Crystal; Case; Method; Remark; Aluminum-oxygen distance in the activated complex (bond being broken) [Å]; Magnitude of the imaginary frequency at the transition state in the rigid-slab approximation [cm-1]; net Bader charge of the adsorbate at the transition state [e]; Zero-point energy correction to the forward activation energy [eV]
reaction Al(CH3CH(CH2)CH3)(hfac)* → Al(CH3CH(CH2)CH3)* + hfac* on Al/Cu-terminated η2-CuAl(001) (axes b < c < a); hfac: hexafluoroacetylacetonate; rev-vdW-DF2; "a lower path, on which other bonds change too, may exist; further bonds break past the saddle"; 3.28; 65; -1.70; -0.06
Al(C2H5)(acac)* decomposition to Al(C2H5)* and acac* over Al/Ru-terminated RuAl(110); acac: acetylacetonate; rev-vdW-DF2; DFT didn't follow the whole path; 2.11; 163; -0.46; 0.01